Calculated properties

crystal, symmetry, method, theoretical energy band gap [eV]
GaAlAg2Se4, "I-4, #82", PBE0@PBE, 2.3